Computed values

SiO$_{2}$(101) (α-cristobalite, 4.9 single silanols/nm²), band of the bend of OH bonded to Si (mixed with the Si-O stretch of O bonded to Mo and Si; 2 modes per cell) at the reacting site before the step O-Mo(NMe2)3* → O-MoH(NMe2)2* + MeN=CH2 (earlier: Mo(NMe2)4 binds at O-H and loses NMe2 as HNMe2), cell area 1.6 nm²
functional: r2SCAN+rVV10
remark: not checked against measurements
I$_{IR}$ per cell (E ⊥ surface): 87 km/mol

gaseous PCl2(OEt), name: dichloro(ethoxy)phosphine
functional: G0W0@ωB97X-D3(BJ)//ωB97X-D3(BJ)
vertical ionization energy from occupied level 1 (counted from the HOMO, degenerate levels as one): 10.2 eV
vertical ionization energy from occupied level 2 (counted from the HOMO, degenerate levels as one): 11.4 eV
vertical ionization energy from occupied level 3 (counted from the HOMO, degenerate levels as one): 11.8 eV
vertical ionization energy from occupied level 4 (counted from the HOMO, degenerate levels as one): 12.1 eV
vertical ionization energy from occupied level 5 (counted from the HOMO, degenerate levels as one): 13.0 eV
vertical ionization energy from occupied level 6 (counted from the HOMO, degenerate levels as one): 13.2 eV